First-principles data

Q: What does r²SCAN+rVV10 give for Ti(0001) on WC-ended W2C(110) (ζ-Fe2N structure)?
A: The spacing is 1.35 Å.